{"compound": "Li7Be4Mo9Si14N36", "space_group": "#8", "method": "r2SCAN+rVV10", "shear modulus [GPa]": 107, "Young's modulus [GPa]": 263}